{"formula": "C11H11N5O4", "sg": "No. 2", "xc": "r²SCAN+rVV10", "rate of change of the band gap with pressure [meV/GPa]": -132, "computed band gap volume deformation potential [eV]": 1.73, "computed volume deformation potential of the minimum direct band gap [eV]": 1.67, "incompressibility K [GPa]": 13.2}